We ran PET-OMat-S (machine-learned potential) on orthorhombic NiIrFeTa [Pmmm] and found that its lowest zone-centre optic mode frequency (negative when imaginary) is 125.4 1/cm.

We ran DFT (r2SCAN) on tetragonal Al$_5$W$_2$Ti [P4/mmm] (uniaxial strain ∥ [110]: +0.5%) and found that its mean lateral strain ε$_{lat}$ is -0.122 %.

We ran DFT-PBEsol on orthorhombic AgCaSb [Pnma] (biaxial ε$_∥$ = +1.5%, (001) plane) and found that its ΔE vs. the undeformed cell is 2.657 meV/atom and its average in-plane stress (tensile positive) is 1.247 GPa.

We ran DFT (r2SCAN) on cubic Ni$_6$Sc$_2$B [Fm-3m] and found that its cell volume per atom is 11.8 Å^3/atom.

We ran DFT-PBEsol on Hf2RuPdP2 [P-4m2] (remark: without LO-TO splitting) and found that its maximum zone-center phonon frequency (no LO-TO splitting) is 290 1/cm.

We ran hybrid DFT (HSE06) on tetragonal CuZn$_7$O$_8$ [P4/mmm] and found that its largest local spin magnetic moment μ$_{spin}$ is 0.785 μB.

When Zr2N2O [I4/mmm] (+3% biaxial strain in the (100) plane) is calculated with GW (G0W0@HSE06), the computed smallest direct gap is 3.299 eV.

We ran PET-MAD-S 1.6 (machine-learned potential) on Mg2Hg3Te5 [I-4m2] and found that its Voigt–Reuss–Hill shear modulus is 10.41 GPa, its E$_{Hill}$ is 28.60 GPa, its second-order elastic constant C$_{11}$ is 55.90 GPa, its second-order elastic constant C$_{12}$ is 22.71 GPa, its second-order elastic constant C$_{13}$ is 34.67 GPa and its second-order elastic constant C$_{33}$ is 45.02 GPa.